Simulation summary

crystal & symmetry & case & method & remark & result \\
\hline
B$_{2}$Al$_{2}$NP$_{3}$ & C2, #5 & - & RPA@r2SCAN & - & heat of formation -0.5 eV per atom \\
La$_{4}$Co$_{3}$IrGe$_{4}$ & I$\bar{4}$2m, #121 & - & HSE06 hybrid DFT & doubtful & heat of formation -0.8 eV per atom \\
LaCu2Ge2 & I4/mmm & - & r2SCAN meta-GGA & - & minimum optical phonon frequency ω$_{min}$ at the Γ point (imaginary modes negative) 52.94 cm^-1 \\
BaLaTi$_{2}$O$_{6}$ & P4/mmm, #123 & - & optPBE-vdW & - & electronic density of states near the Fermi level (within about 0.2 eV) 0.291 states/eV per atom \\
ZrTiAg & I4mm, #107 & +1% uniaxial strain along [100] & DFT-LDA & - & electronic density of states near the Fermi level (within about 0.2 eV) 0.732 states/eV per atom; average Fermi velocity 3.149 10⁵ m/s \\
V$_{2}$Ru & P$\bar{3}$m1, #164 & - & PET-OMat-S (machine-learned potential) & without LO-TO splitting & highest optical phonon frequency at Γ 276 cm^-1 \\
CdHgZn2Se4 & P-42m & on the lattice of CdHgZn2S4 & PET-OMAD-S (machine-learned potential) & - & minimum optical phonon frequency ω$_{min}$ at the Γ point (imaginary modes negative) -31.02 cm^-1 \\
Cd$_{2}$Zr$_{3}$O$_{8}$ & C2/m, #12 & -0.8% uniaxial strain along [001] & DFT-LDA & - & calculated VBM–CBM gap 3.1 eV \\